DFT results

compound; space group; system; theory; remark; result
MgCdGe2Bi3As; P1; -; HSE; doubtful: it includes the strain energy of another functional's geometry; MgCdGe2As4–MgCdGe2Bi4 mixing energy (I-4 endmembers as reference) 14.48 meV per atom
LiO; P42/mnm; +1.6% uniaxial strain along [100], other dimensions held; AM05; -; frequency of the lowest Γ-point optical mode (negative values denote imaginary frequencies) 108.3 cm^-1